- zinc blende SeZn in F-43m, antisite Se on the Zn sublattice, in the q = +2 charge state: r²SCAN Q_Se (Bader, single atom at r = 0.0 Å from the defect centre) 0.36 e, average Bader charge of 4 Se atoms 2.6 Å from the defect center -0.53 e, average Bader charge of 11 Zn atoms 4.1 Å from the defect center 0.80 e